Computed values

We ran r2SCAN+U on tetragonal CsLaCe2Br10 in No. 139 and found that its formation energy is -2.22 eV per atom.
When orthorhombic Cs2ZnS2 in No. 72 is calculated with DFT (r2SCAN), the formation energy is -1.26 eV per atom.
When orthorhombic Lu7Au2Te2 in No. 44 is calculated with DFT (PBE), the formation energy is -0.77 eV per atom.
We ran r2SCAN+rVV10 on Rb2CrP2 in C2/m and found that its volume is 29.1 Å³ per atom.
We ran DFT (r2SCAN) on trigonal Sr2MgH6 in No. 164 and found that its density is 3.15 g/cm³, its energy above competing phases is 5 meV/atom and its cohesive energy is 2.69 eV/atom.
We ran r2SCAN+U on triclinic AlWF6 in No. 2 and found that its calculated band gap is 3.79 eV.
We ran DFT (PBE) on rhombohedral Mn2Fe2Co5Sn in No. 166 and found that its volume is 12.4 Å³ per atom.
We ran r2SCAN+rVV10 on LaAuSe2 in Pa-3 and found that its density is 7.86 g/cm³, its energy above competing phases is 96 meV/atom and its cohesive energy is 4.80 eV/atom.